First-principles data

crystal; space group; case; functional; computed gap between filled and empty levels [eV]
rock-salt PbSe; Fm-3m; Na substituting for Pb, 12.5% Na; SOGGA; 0.000